First-principles data

rock-salt ScS, Re incorporated on the Sc sublattice (Re_Sc), 1 in every 16 substituted | r2SCAN meta-GGA | cell length a 5.241 Å | average bond length at the dopant site (6 nearest neighbors) 2.537 Å | volumetric strain based on volume per atom 1.337 %
Mg1 O4 V2 [P3m1], Sn incorporated on the vanadium sublattice (Sn_V) (site 6 of 6), 1 in every 12 substituted | r2SCAN meta-GGA | cell length a 5.918 Å | c 14.93 Å | average bond length at the dopant site (4 nearest neighbors) 2.146 Å | volumetric strain based on volume per atom 2.088 %
In3 N8 Sc4 Y1 [P2/m], Ca incorporated on the Sc sublattice (Ca_Sc) (site 2 of 2), 1 in every 12 substituted | r2SCAN meta-GGA | cell length a 7.953 Å | unit-cell edge length b 3.280 Å | c 8.070 Å | average bond length at the dopant site (6 nearest neighbors) 2.399 Å | volumetric strain based on volume per atom 1.050 %
Se2 Ti3 [I4/mmm] | r²SCAN+D3(BJ) | cell length a 3.348 Å | c 16.29 Å | mass density 5.485 g cm⁻³ | mean NN distance 2.589 Å | average layer-to-layer distance 8.143 Å
C3 S1 Ti4 [P6₃/mmc], N incorporated on the C sublattice (N_C) (site 2 of 2), doped with 5.56% nitrogen | r2SCAN meta-GGA | cell length a 3.137 Å | c 21.14 Å | average bond length at the dopant site (6 nearest neighbors) 2.162 Å | volumetric strain based on volume per atom -0.256 %
Ag1 S1 Sr1 Te2 Y1 [Cmcm] | HSE06 hybrid DFT | cell length a 4.356 Å | unit-cell edge length b 14.49 Å | c 10.61 Å | mass density 5.669 g cm⁻³ | mean NN distance 2.777 Å | smallest interatomic separation 2.576 Å
Al2 Sc1 Si2 [P3̄m1], Mn incorporated on the Sc sublattice (Mn_Sc), doped with 7.14% manganese | DFT (PBEsol) | cell length a 4.106 Å | c 6.169 Å | average bond length at the dopant site (6 nearest neighbors) 2.693 Å | volumetric strain based on volume per atom -0.535 %
Mg7CuO8 [P4/mmm] | r2SCAN meta-GGA | cell length a 4.195 Å | c 8.435 Å
O2 Se3 Y4 [C2/m] | r2SCAN meta-GGA | cell length a 12.71 Å | unit-cell edge length b 3.869 Å | c 8.726 Å
Mg1 Ni2 O4 [Cmcm] | r2SCAN meta-GGA | cell length a 2.856 Å | unit-cell edge length b 9.325 Å | c 9.264 Å
Ca1 La2 N1 Sn1 [P2/m] | r2SCAN meta-GGA | cell length a 4.951 Å | unit-cell edge length b 5.091 Å | c 5.095 Å
Sr2PbO4-type Cd₂SnO₄, Hf incorporated on the Cd sublattice (Hf_Cd), 1 in every 8 substituted | r2SCAN meta-GGA | cell length a 5.579 Å | unit-cell edge length b 10.02 Å | c 3.242 Å | average bond length at the dopant site (6 nearest neighbors) 2.166 Å | volumetric strain based on volume per atom 2.051 %